Formula; Symmetry; Functional; Computed VBM–CBM gap [eV]
ordered CdSe0.5Te0.5; Cm; revTPSS; 0.73